According to r2SCAN, WSi2(110)/Si(001) interface with Sn substituted for Si (sheet concentration of 1.12×10¹⁴ atoms/cm²) (remark: an idealized interface; this method failed its lab check) has an energy for Si-site substitution in the WSi2 interior with respect to the main interfacial site of 2.21 eV.
At the r²SCAN+rVV10 level, hexagonal Co(0001) on a cubic V3Si(111) substrate shows an interfacial work of separation of 4.41 J/m^2, a minimum distance across the interface d_min of 2.34 Å and a work function difference (Co minus V3Si) of 0.91 eV.